Relaxed structures from a DFT study of O on Ge's site at the intrinsic stacking fault on (111) in Ge (Fd-3m)

They can include metastable forms, forms that only their symmetry keeps from distorting, and reference structures, such as a clean host or a free molecule. Many lattices were held, and may come from another functional. Learned potentials proposed many of the starting structures, and made any amorphous part.

A periodic cell with the fault and a point defect at one site (191 Ge and 1 O atoms), relaxed in r2SCAN:
192
Lattice="12.0491 -6.9566 0 0 13.9131 0 0 0 26.2725" pbc="T T T"
Ge 2.007 10.475 0.031
Ge 10.04 -3.444 2.442
Ge 8.02 0.029 2.436
Ge 2.008 3.506 2.434
Ge 6.028 3.513 2.441
Ge 0 6.992 2.443
Ge 4.016 6.991 2.443
Ge 8.045 6.986 2.436
Ge 6.028 -3.456 2.454
Ge 0.006 0.025 2.46
Ge 4.01 0.026 2.46
Ge 10.038 3.501 2.454
Ge 2.008 10.508 2.51
Ge 10.032 -1.119 3.248
Ge 4.019 2.351 3.25
Ge 6.035 5.838 3.248
Ge 8.043 -4.613 3.272
Ge 6.021 -1.135 3.271
Ge 8.025 2.343 3.272
Ge 0.001 2.35 3.253
Ge 2.009 5.825 3.252
Ge 10.045 5.821 3.271
Ge 0.002 9.31 3.279
Ge 4.016 9.309 3.279
Ge 2.009 -1.069 3.385
Ge 8.052 -4.606 5.737
Ge 12.013 -4.563 5.709
Ge 6.01 -1.134 5.731
Ge 10.013 -1.093 5.7
Ge 4.058 2.395 5.705
Ge 8.016 2.351 5.737
Ge 2.01 5.826 5.708
Ge 10.058 5.823 5.731
Ge 6.056 5.864 5.701
Ge 0.007 9.32 5.738
Ge 4.012 9.319 5.738
Ge 2.01 -1.002 5.9
Ge 8.03 -2.284 6.538
Ge 12.011 -2.249 6.5
Ge 10.033 1.21 6.546
Ge 4.06 4.709 6.502
Ge 8.04 4.673 6.538
Ge 2.01 8.136 6.536
Ge 6.037 8.167 6.547
Ge 10.061 -5.778 6.566
Ge 4.007 -2.28 6.581
Ge 6.01 1.179 6.566
Ge 0.014 11.634 6.582
Ge 2.014 1.446 6.663
O 2.032 1.924 8.455
Ge 12.003 -2.309 8.946
Ge 4.071 4.655 8.947
Ge 10.228 -5.852 9.021
Ge 8.03 -2.336 8.993
Ge 5.846 1.106 9.022
Ge 9.997 1.147 9.001
Ge 8.043 4.619 8.993
Ge 2.01 8.08 8.988
Ge 6.075 8.111 9.002
Ge 0.014 11.581 9.033
Ge 4.004 11.578 9.031
Ge 2.015 3.441 9.525
Ge 10.046 -3.52 9.802
Ge 0.308 -0.029 9.842
Ge 3.723 -0.033 9.846
Ge 7.952 -0.018 9.818
Ge 12.029 -0.016 9.816
Ge 6.026 3.439 9.802
Ge 10.04 3.464 9.836
Ge 4.037 6.948 9.816
Ge 8.122 6.939 9.816
Ge 2.007 10.376 9.814
Ge 6.03 10.425 9.839
Ge 2.01 3.324 12.112
Ge 10.044 -3.508 12.276
Ge 4.007 -0.071 12.292
Ge 8.017 -0.04 12.288
Ge 6.024 3.449 12.276
Ge 10.039 3.435 12.303
Ge 0.002 6.904 12.286
Ge 4.014 6.905 12.285
Ge 8.05 6.917 12.286
Ge 2.007 10.381 12.291
Ge 6.027 10.392 12.304
Ge 0.007 13.84 12.287
Ge 0.046 4.56 13.045
Ge 3.972 4.56 13.046
Ge 8.034 -2.357 13.121
Ge 6.01 1.129 13.105
Ge 10.036 1.109 13.114
Ge 8.033 4.6 13.121
Ge 2.008 8.069 13.115
Ge 6.029 8.065 13.114
Ge 10.055 8.085 13.105
Ge 0.005 11.537 13.136
Ge 4.01 11.537 13.135
Ge 2.005 1.082 13.151
Ge 0.018 4.595 15.545
Ge 3.998 4.596 15.546
Ge 8.035 -2.348 15.595
Ge 2.007 1.139 15.616
Ge 6.017 1.133 15.585
Ge 10.04 1.126 15.591
Ge 8.03 4.608 15.595
Ge 2.008 8.086 15.591
Ge 6.025 8.083 15.59
Ge 10.047 8.089 15.584
Ge 0.004 11.56 15.608
Ge 4.011 11.561 15.608
Ge 10.055 -3.502 16.401
Ge 4.016 -0.028 16.424
Ge 8.028 -0.026 16.412
Ge 10.038 3.447 16.418
Ge 2.008 3.456 16.425
Ge 6.012 3.455 16.4
Ge 0.002 6.915 16.397
Ge 4.015 6.916 16.397
Ge 8.038 6.93 16.413
Ge 2.008 10.401 16.432
Ge 6.027 10.404 16.417
Ge 0 13.884 16.423
Ge 10.046 -3.491 18.864
Ge 4.015 -0.018 18.881
Ge 8.026 -0.016 18.872
Ge 12.047 -0.023 18.863
Ge 2.006 3.469 18.882
Ge 6.015 3.465 18.864
Ge 10.037 3.46 18.877
Ge 4.014 6.934 18.863
Ge 8.035 6.94 18.873
Ge 12.046 6.939 18.88
Ge 2.006 10.413 18.886
Ge 6.024 10.417 18.876
Ge 6.023 -1.176 19.699
Ge 10.039 -1.173 19.689
Ge 0 2.305 19.695
Ge 4.013 2.306 19.694
Ge 8.024 2.306 19.689
Ge 12.045 2.298 19.694
Ge 2.007 5.789 19.702
Ge 6.024 5.784 19.689
Ge 10.04 5.781 19.699
Ge 4.017 9.254 19.694
Ge 8.038 9.262 19.688
Ge 2.007 12.737 19.699
Ge 8.035 -4.639 22.152
Ge 6.021 -1.161 22.16
Ge 10.037 -1.159 22.152
Ge 0 2.32 22.155
Ge 4.012 2.32 22.155
Ge 8.026 2.318 22.153
Ge 12.045 2.315 22.156
Ge 2.006 5.807 22.165
Ge 6.024 5.797 22.152
Ge 10.041 5.795 22.16
Ge 4.016 9.272 22.156
Ge 2.006 12.751 22.16
Ge 10.044 -5.795 22.977
Ge 8.032 -2.319 22.975
Ge 12.047 -2.314 22.974
Ge 2.007 1.16 22.976
Ge 6.018 1.161 22.977
Ge 10.036 1.161 22.974
Ge 4.015 4.642 22.975
Ge 8.031 4.638 22.975
Ge 2.007 8.129 22.993
Ge 6.027 8.118 22.974
Ge 0 11.592 22.983
Ge 4.014 11.593 22.983
Ge 10.046 -5.782 25.439
Ge 4.014 -2.305 25.447
Ge 8.029 -2.305 25.436
Ge 12.047 -2.3 25.435
Ge 2.006 1.172 25.436
Ge 6.016 1.175 25.439
Ge 10.035 1.174 25.435
Ge 4.015 4.657 25.435
Ge 8.034 4.652 25.435
Ge 6.027 8.131 25.435
Ge -0.001 11.608 25.447
Ge 2.006 8.15 25.46
Ge 2.007 3.495 26.249
Ge 6.025 -3.465 26.263
Ge 10.04 -3.46 26.255
Ge 0.004 0.015 26.267
Ge 4.01 0.015 26.267
Ge 8.026 0.017 26.251
Ge 12.047 0.022 26.257
Ge 6.024 3.497 26.254
Ge 10.038 3.492 26.263
Ge 4.016 6.978 26.257
Ge 8.038 6.974 26.251

A periodic cell with the fault and a point defect at one site (191 Ge and 1 O atoms), relaxed in r2SCAN:
192
Lattice="12.0491 -6.9566 0 0 13.9131 0 0 0 26.2725" pbc="T T T"
Ge 10.08 -3.499 0.026
Ge 6.055 -3.495 2.439
Ge 4.046 -0.017 2.428
Ge 8.063 -0.017 2.439
Ge 6.053 3.458 2.448
Ge 10.074 3.473 2.436
Ge 0.026 6.948 2.45
Ge 4.038 6.93 2.436
Ge 8.054 6.94 2.45
Ge 2.04 10.421 2.448
Ge 10.104 -3.513 2.506
Ge 0.031 -0.009 2.461
Ge 2.031 3.457 2.46
Ge 8.074 2.306 3.249
Ge 4.049 9.247 3.249
Ge 8.063 -4.655 3.27
Ge 2.045 -1.165 3.26
Ge 6.053 -1.175 3.253
Ge 10.071 -1.175 3.27
Ge 4.04 2.291 3.258
Ge 2.03 5.78 3.27
Ge 6.045 5.776 3.268
Ge 10.068 5.789 3.27
Ge 0.029 9.271 3.268
Ge 0.079 2.274 3.373
Ge 8.072 -4.654 5.728
Ge 2.068 -1.17 5.725
Ge 6.043 -1.171 5.709
Ge 10.075 -1.184 5.728
Ge 4.052 2.268 5.725
Ge 8.099 2.305 5.701
Ge 2.027 5.77 5.731
Ge 6.041 5.758 5.732
Ge 10.073 5.794 5.731
Ge 4.061 9.223 5.702
Ge 0.042 9.28 5.732
Ge 0.169 2.221 5.89
Ge 8.049 -2.328 6.526
Ge 10.094 1.147 6.54
Ge 6.097 1.163 6.505
Ge 4.026 4.586 6.538
Ge 8.066 4.622 6.532
Ge 2.039 8.095 6.532
Ge 6.063 8.077 6.541
Ge 4.05 11.529 6.505
Ge 0.048 11.612 6.539
Ge 10.094 -5.8 6.553
Ge 0.029 4.593 6.552
Ge 2.231 1.028 6.834
Ge 9.968 -5.75 8.999
Ge 4.018 -2.31 8.954
Ge 7.992 -2.294 8.979
Ge 11.973 -2.281 8.998
Ge 6.019 1.155 8.954
Ge 10.051 1.232 8.995
Ge 3.897 4.465 8.995
Ge 8.018 4.645 8.987
Ge 1.993 8.125 8.987
Ge 5.968 8.073 8.996
Ge 0.09 11.783 8.995
Ge 3.871 0.086 9.498
O 1.259 1.591 9.456
Ge 9.976 -3.44 9.818
Ge 8.03 0.028 9.808
Ge 12.031 0.032 9.826
Ge 6.005 3.461 9.797
Ge 10.091 3.594 9.805
Ge 3.941 6.856 9.803
Ge 7.996 6.955 9.826
Ge 6 10.426 9.809
Ge 2.014 10.461 9.797
Ge 0.005 0.288 9.895
Ge 1.763 3.328 9.896
Ge 3.939 0.044 12.078
Ge 12.029 -6.913 12.344
Ge 5.994 -3.459 12.278
Ge 10.006 -3.458 12.293
Ge 8.001 0.018 12.277
Ge 12.023 0.018 12.297
Ge 1.961 3.473 12.345
Ge 6.005 3.487 12.272
Ge 10.024 3.508 12.279
Ge 3.982 6.956 12.278
Ge 8.004 6.97 12.297
Ge 1.991 10.447 12.272
Ge 3.984 -2.259 13.046
Ge 5.956 1.157 13.045
Ge 10.001 -5.773 13.136
Ge 8 -2.301 13.112
Ge 12.007 -2.299 13.136
Ge 2.008 1.158 13.147
Ge 10.01 1.184 13.107
Ge 3.992 4.643 13.106
Ge 8.007 4.648 13.115
Ge 12.032 4.655 13.107
Ge 1.985 8.13 13.114
Ge 5.986 8.129 13.106
Ge 3.994 -2.287 15.545
Ge 5.986 1.162 15.543
Ge 10.016 -5.782 15.608
Ge 8.011 -2.306 15.587
Ge 12.023 -2.305 15.608
Ge 2.001 1.163 15.616
Ge 10.019 1.175 15.585
Ge 3.997 4.645 15.586
Ge 8.013 4.646 15.591
Ge 12.033 4.65 15.586
Ge 1.991 8.129 15.59
Ge 6 8.126 15.585
Ge 12.031 -6.947 16.419
Ge 5.997 -3.462 16.394
Ge 10.017 -3.464 16.427
Ge 4.008 0.006 16.426
Ge 8.005 0.016 16.394
Ge 12.03 0.018 16.417
Ge 1.991 3.489 16.418
Ge 6.005 3.477 16.399
Ge 10.026 3.492 16.412
Ge 3.997 6.963 16.412
Ge 8.008 6.965 16.418
Ge 2 10.453 16.399
Ge 12.04 -6.952 18.876
Ge 6.011 -3.472 18.859
Ge 10.029 -3.471 18.881
Ge 4.016 0 18.883
Ge 8.02 0.008 18.859
Ge 12.04 0.009 18.876
Ge 2 3.483 18.876
Ge 6.017 3.476 18.861
Ge 10.035 3.485 18.871
Ge 4.007 6.958 18.871
Ge 8.021 6.96 18.876
Ge 2.006 10.442 18.862
Ge 12.042 -4.633 19.696
Ge 2.004 -1.156 19.692
Ge 6.026 -1.16 19.699
Ge 10.031 -1.15 19.69
Ge 4.011 2.321 19.692
Ge 8.028 2.323 19.687
Ge 12.047 2.329 19.689
Ge 2 5.801 19.696
Ge 6.015 5.795 19.689
Ge 10.034 5.802 19.696
Ge 4.011 9.278 19.688
Ge 8.02 9.28 19.69
Ge 8.04 2.317 22.149
Ge 4.022 9.27 22.149
Ge 2.017 -1.162 22.153
Ge 6.039 -1.167 22.162
Ge 10.045 -1.159 22.154
Ge 0.004 2.317 22.157
Ge 4.023 2.314 22.153
Ge 2.013 5.793 22.158
Ge 6.028 5.79 22.151
Ge 10.047 5.796 22.158
Ge 0.009 9.277 22.151
Ge 8.035 9.272 22.154
Ge 10.047 -5.799 22.979
Ge 4.027 -2.325 22.972
Ge 8.051 -2.328 22.989
Ge 2.016 1.156 22.974
Ge 6.036 1.155 22.972
Ge 10.051 1.16 22.972
Ge 0.005 4.635 22.979
Ge 4.023 4.63 22.977
Ge 8.04 4.634 22.974
Ge 2.016 8.113 22.974
Ge 6.031 8.109 22.972
Ge 0.011 11.595 22.977
Ge 10.059 -5.806 25.445
Ge 4.037 -2.332 25.431
Ge 6.047 1.149 25.431
Ge 2.025 1.15 25.436
Ge 10.061 1.154 25.433
Ge 0.017 4.628 25.445
Ge 4.032 4.622 25.438
Ge 8.05 4.629 25.435
Ge 2.025 8.106 25.435
Ge 6.041 8.103 25.433
Ge 0.022 11.589 25.438
Ge 8.066 -2.337 25.456
Ge 4.038 -0.011 26.243
Ge 6.048 -3.492 26.253
Ge 0.021 -0.006 26.266
Ge 8.057 -0.011 26.253
Ge 2.025 3.465 26.265
Ge 6.045 3.466 26.258
Ge 10.064 3.473 26.251
Ge 0.018 6.95 26.26
Ge 4.034 6.941 26.251
Ge 8.049 6.946 26.26
Ge 2.031 10.426 26.258

A periodic cell with the fault and a point defect at one site (191 Ge and 1 O atoms), relaxed in r2SCAN:
192
Lattice="12.0491 -6.9566 0 0 13.9131 0 0 0 26.2725" pbc="T T T"
Ge 0.005 0.006 0.203
Ge 10.072 -3.598 2.408
Ge 6.003 -3.466 2.418
Ge 3.893 0.033 2.407
Ge 8.032 0 2.423
Ge 1.975 3.355 2.407
Ge 6.044 3.49 2.418
Ge 10.128 3.566 2.41
Ge -0.001 6.933 2.418
Ge 4.016 6.956 2.423
Ge 8.152 6.989 2.41
Ge 1.92 10.522 2.408
Ge 10.06 -1.232 3.238
Ge 5.949 -1.14 3.237
Ge 8.085 2.372 3.239
Ge 1.987 5.723 3.237
Ge 6.097 5.816 3.238
Ge 3.963 9.328 3.238
Ge 12.047 -4.918 3.288
Ge 8.014 -4.626 3.251
Ge 4.034 2.329 3.252
Ge 10.275 5.932 3.3
O 12.036 6.946 3.284
Ge 0 9.254 3.251
Ge 1.765 12.891 3.29
Ge 8.034 -4.638 5.711
Ge 6.015 -1.154 5.696
Ge 10.04 -1.171 5.696
Ge 1.979 -1.144 5.74
Ge -0.001 2.285 5.739
Ge 4.015 2.318 5.711
Ge 8.041 2.323 5.697
Ge 2.008 5.786 5.696
Ge 6.033 5.802 5.697
Ge 10.066 5.811 5.748
Ge 0 9.276 5.71
Ge 4.007 9.28 5.697
Ge 4.01 -2.315 6.514
Ge 8.028 -2.318 6.519
Ge 6.028 1.163 6.52
Ge 10.044 1.154 6.519
Ge 0 4.63 6.513
Ge 4.022 4.639 6.52
Ge 8.036 4.639 6.517
Ge 2.007 8.111 6.519
Ge 6.021 8.121 6.52
Ge 10.034 -5.793 6.568
Ge 2.015 1.163 6.567
Ge 0 11.586 6.568
Ge 10.035 -5.794 9.016
Ge 4.008 -2.315 8.979
Ge 8.028 -2.316 8.979
Ge 2.013 1.162 9.015
Ge 6.029 1.161 8.979
Ge 10.04 1.154 8.979
Ge -0.001 4.629 8.978
Ge 4.02 4.64 8.979
Ge 8.039 4.641 8.98
Ge 2.008 8.111 8.979
Ge 6.019 8.118 8.979
Ge 0 11.587 9.016
Ge 6.021 -3.476 9.8
Ge 10.037 -3.471 9.814
Ge 0 0 9.823
Ge 4.024 0 9.814
Ge 8.033 0 9.806
Ge 2.012 3.485 9.814
Ge 6.028 3.48 9.801
Ge 10.037 3.472 9.814
Ge 0.001 6.952 9.8
Ge 4.017 6.957 9.806
Ge 8.025 6.957 9.814
Ge 2.013 10.428 9.814
Ge 6.024 -3.476 12.279
Ge 10.041 -3.473 12.289
Ge 0.001 0.002 12.296
Ge 4.021 0.001 12.289
Ge 8.034 0.002 12.282
Ge 2.01 3.484 12.289
Ge 6.027 3.48 12.279
Ge 10.04 3.477 12.288
Ge 0.001 6.956 12.278
Ge 4.018 6.958 12.282
Ge 8.03 6.957 12.288
Ge 2.012 10.433 12.289
Ge 10.038 -5.795 13.113
Ge 4.018 -2.319 13.113
Ge 8.029 -2.316 13.11
Ge 2.011 1.162 13.113
Ge 6.028 1.162 13.11
Ge 10.042 1.157 13.11
Ge 0 4.64 13.113
Ge 4.02 4.64 13.11
Ge 8.032 4.638 13.113
Ge 2.008 8.113 13.11
Ge 6.022 8.119 13.11
Ge 0 11.592 13.113
Ge 10.039 -5.794 15.589
Ge 4.017 -2.317 15.588
Ge 8.03 -2.316 15.586
Ge 2.011 1.162 15.589
Ge 6.028 1.164 15.586
Ge 10.042 1.157 15.586
Ge 0.001 4.639 15.588
Ge 4.021 4.64 15.586
Ge 8.035 4.64 15.588
Ge 2.008 8.114 15.586
Ge 6.022 8.12 15.586
Ge 0.001 11.594 15.589
Ge 6.024 -3.475 16.412
Ge 10.04 -3.473 16.408
Ge 0.002 0.002 16.408
Ge 4.022 0.004 16.408
Ge 8.034 0.002 16.411
Ge 2.013 3.483 16.409
Ge 6.029 3.482 16.41
Ge 10.042 3.477 16.408
Ge 0.001 6.957 16.412
Ge 4.018 6.959 16.411
Ge 8.031 6.96 16.409
Ge 2.011 10.433 16.408
Ge 6.022 -3.475 18.869
Ge 10.037 -3.474 18.865
Ge 0 0.002 18.864
Ge 4.019 0.004 18.865
Ge 8.032 0.002 18.87
Ge 2.011 3.481 18.865
Ge 6.027 3.481 18.867
Ge 10.041 3.476 18.866
Ge 0 6.956 18.869
Ge 4.016 6.958 18.87
Ge 8.029 6.96 18.866
Ge 2.008 10.432 18.865
Ge 8.031 -4.634 19.687
Ge 2.012 -1.16 19.675
Ge 6.025 -1.157 19.689
Ge 10.041 -1.157 19.69
Ge 0 2.325 19.675
Ge 4.02 2.323 19.684
Ge 8.033 2.321 19.69
Ge 2.009 5.799 19.689
Ge 6.025 5.799 19.69
Ge 10.038 5.797 19.676
Ge 0.001 9.275 19.687
Ge 4.017 9.277 19.69
Ge 8.036 -4.637 22.147
Ge 2.007 -1.158 22.13
Ge -0.001 2.32 22.13
Ge 4.013 2.319 22.144
Ge 10.041 5.799 22.131
Ge 0 9.281 22.147
Ge 6.024 -1.159 22.151
Ge 10.042 -1.157 22.152
Ge 8.031 2.321 22.152
Ge 2.006 5.799 22.151
Ge 6.024 5.797 22.152
Ge 4.018 9.278 22.152
Ge 2.002 1.158 22.946
Ge 10.049 -5.8 22.952
Ge 4.012 -2.315 22.967
Ge 8.034 -2.319 22.969
Ge 6.021 1.161 22.968
Ge 10.043 1.165 22.969
Ge 0 4.634 22.967
Ge 4.014 4.637 22.969
Ge 8.037 4.642 22.967
Ge 2.007 8.12 22.968
Ge 6.028 8.117 22.969
Ge 0 11.605 22.952
Ge 10.121 -5.842 25.404
Ge 4.004 -2.311 25.429
Ge 8.04 -2.325 25.432
Ge 1.928 1.115 25.397
Ge 6.013 1.157 25.432
Ge 10.044 1.173 25.433
Ge 0 4.625 25.429
Ge 4.007 4.631 25.432
Ge 8.044 4.645 25.43
Ge 2.006 8.128 25.432
Ge 6.037 8.115 25.433
Ge 0 11.689 25.405
Ge 6.018 -3.472 26.233
Ge 10.045 -3.523 26.217
Ge 3.973 0.022 26.216
Ge 8.033 0.002 26.237
Ge 2.004 3.432 26.216
Ge 6.031 3.483 26.233
Ge 10.079 3.508 26.218
Ge 0.001 6.95 26.233
Ge 4.017 6.958 26.237
Ge 8.077 6.977 26.218
Ge 1.97 10.463 26.217

A periodic cell with the fault and a point defect at one site (191 Ge and 1 O atoms), relaxed in r2SCAN:
192
Lattice="12.0491 -6.9566 0 0 13.9131 0 0 0 26.2725" pbc="T T T"
Ge 10.041 3.488 0.044
Ge 8.04 6.953 0.043
Ge 0.133 0.077 0.226
O 0.692 0.399 2.139
Ge 10.064 -3.599 2.422
Ge 4.018 0.028 2.414
Ge 8.03 -0.042 2.444
Ge 12.027 -0.003 2.442
Ge 2.032 3.466 2.414
Ge 6.032 3.484 2.445
Ge 3.978 6.976 2.443
Ge 6.01 10.418 2.442
Ge 1.915 10.516 2.422
Ge 9.992 3.544 2.499
Ge 8.063 6.884 2.499
Ge 1.871 -0.965 3.108
Ge 0.099 2.102 3.109
Ge 10.222 5.904 3.196
Ge 5.999 -1.182 3.26
Ge 10.053 -1.237 3.258
Ge 4.032 2.328 3.254
Ge 8.028 2.294 3.269
Ge 11.99 2.329 3.251
Ge 1.975 5.787 3.26
Ge 5.999 5.806 3.268
Ge 8.011 9.221 3.251
Ge 3.954 9.326 3.258
Ge 12.026 -4.757 5.63
Ge 9.966 5.754 5.643
Ge 1.893 12.794 5.629
Ge 5.984 -1.176 5.714
Ge 10.01 -1.185 5.71
Ge 3.997 2.308 5.715
Ge 8.001 2.294 5.723
Ge 12.025 2.316 5.71
Ge 1.973 5.771 5.714
Ge 5.987 5.782 5.723
Ge 3.978 9.262 5.71
Ge 8.018 9.257 5.71
Ge 12.014 -2.392 6.462
Ge 7.998 -2.34 6.531
Ge 5.996 1.139 6.541
Ge 10.022 1.143 6.527
Ge 1.991 1.15 6.544
Ge 3.984 4.624 6.541
Ge 7.991 4.614 6.538
Ge 11.977 4.642 6.516
Ge 1.972 8.097 6.532
Ge 6.001 8.109 6.527
Ge 10.008 8.052 6.517
Ge 3.934 11.601 6.462
Ge 12.019 -2.367 8.948
Ge 3.959 11.594 8.947
Ge 8.003 -2.332 8.988
Ge 1.983 1.145 9.001
Ge 5.996 1.143 8.998
Ge 10.018 1.141 8.986
Ge 3.988 4.622 8.998
Ge 7.999 4.619 8.992
Ge 12.022 4.628 8.977
Ge 1.981 8.097 8.989
Ge 5.997 8.106 8.986
Ge 10.019 8.098 8.977
Ge 10.012 -3.5 9.807
Ge 3.99 -0.017 9.816
Ge 8.01 -0.013 9.815
Ge 12.024 -0.037 9.787
Ge 1.98 3.464 9.816
Ge 5.996 3.462 9.824
Ge 10.017 3.466 9.807
Ge 3.993 6.944 9.815
Ge 8.01 6.943 9.807
Ge 12.023 6.942 9.815
Ge 1.975 10.421 9.807
Ge 5.98 10.433 9.787
Ge 10.024 -3.488 12.288
Ge 3.998 -0.014 12.296
Ge 8.017 -0.008 12.293
Ge 12.032 -0.02 12.275
Ge 1.986 3.47 12.295
Ge 6.003 3.467 12.3
Ge 10.025 3.469 12.287
Ge 4 6.948 12.293
Ge 8.016 6.949 12.287
Ge 12.032 6.948 12.293
Ge 1.991 10.427 12.288
Ge 5.998 10.432 12.275
Ge 8.012 -2.33 13.112
Ge 12.028 -2.329 13.127
Ge 6.006 1.147 13.123
Ge 10.029 1.149 13.113
Ge 1.991 1.15 13.121
Ge 3.996 4.629 13.123
Ge 8.016 4.629 13.12
Ge 12.032 4.629 13.119
Ge 1.987 8.105 13.112
Ge 6.009 8.112 13.113
Ge 10.023 8.107 13.118
Ge 3.997 11.583 13.128
Ge 8.023 -2.325 15.594
Ge 12.039 -2.317 15.609
Ge 2 1.156 15.6
Ge 6.015 1.154 15.602
Ge 10.035 1.157 15.595
Ge 4.006 4.634 15.601
Ge 8.027 4.636 15.6
Ge 12.043 4.635 15.598
Ge 1.997 8.113 15.594
Ge 6.018 8.114 15.595
Ge 10.034 8.114 15.597
Ge 4.011 11.587 15.609
Ge 10.032 -3.48 16.426
Ge 4.008 -0.004 16.429
Ge 8.028 -0.004 16.419
Ge 12.042 0.006 16.434
Ge 2 3.475 16.428
Ge 6.018 3.476 16.422
Ge 10.037 3.477 16.424
Ge 4.01 6.956 16.419
Ge 8.029 6.956 16.424
Ge 12.042 6.954 16.424
Ge 2.001 10.43 16.427
Ge 6.025 10.428 16.435
Ge 6.038 -3.483 18.899
Ge 10.042 -3.475 18.888
Ge 0.001 0.002 18.884
Ge 4.015 0 18.889
Ge 8.036 0.003 18.879
Ge 2.006 3.479 18.889
Ge 6.026 3.481 18.882
Ge 10.046 3.484 18.887
Ge 0.001 6.973 18.899
Ge 4.019 6.96 18.879
Ge 8.039 6.96 18.887
Ge 2.01 10.437 18.889
Ge 8.052 -4.643 19.735
Ge 12.048 -4.638 19.711
Ge 2.006 -1.158 19.711
Ge 6.03 -1.157 19.7
Ge 10.044 -1.153 19.706
Ge 4.018 2.322 19.707
Ge 8.038 2.323 19.698
Ge 2.011 5.803 19.7
Ge 6.03 5.802 19.698
Ge 10.048 5.803 19.713
Ge 0.004 9.297 19.735
Ge 4.022 9.278 19.706
Ge 8.07 -4.646 22.211
Ge 2.014 -1.153 22.177
Ge 6.036 -1.155 22.159
Ge 10.052 -1.147 22.167
Ge 0.008 2.322 22.177
Ge 4.03 2.327 22.17
Ge 8.047 2.33 22.158
Ge 2.016 5.807 22.159
Ge 6.04 5.806 22.158
Ge 10.052 5.805 22.182
Ge 0.01 9.314 22.21
Ge 4.032 9.28 22.166
Ge 4.028 -2.312 22.981
Ge 8.046 -2.312 22.984
Ge 2.016 1.165 22.986
Ge 6.044 1.167 22.974
Ge 10.052 1.174 22.993
Ge 0.011 4.647 22.981
Ge 8.043 4.645 22.99
Ge 4.031 4.652 22.974
Ge 2.02 8.125 22.984
Ge 6.041 8.12 22.993
Ge 10.091 -5.817 23.065
Ge 0.007 11.649 23.065
Ge 4.027 -2.309 25.438
Ge 8.037 -2.307 25.439
Ge 6.062 1.176 25.429
Ge 0.013 4.644 25.439
Ge 4.048 4.663 25.429
Ge 8.055 4.651 25.448
Ge 2.02 8.115 25.439
Ge 2.061 1.19 25.45
Ge 10.059 1.181 25.451
Ge 6.051 8.122 25.451
Ge 10.091 -5.814 25.57
Ge 0.01 11.647 25.57
Ge 4.061 0.018 26.239
Ge 2.045 3.509 26.239
Ge 6.032 -3.471 26.258
Ge 10.045 -3.464 26.252
Ge 8.055 0.008 26.261
Ge 6.045 3.491 26.258
Ge 0.01 6.961 26.258
Ge 4.034 6.973 26.261
Ge 2.022 10.432 26.252
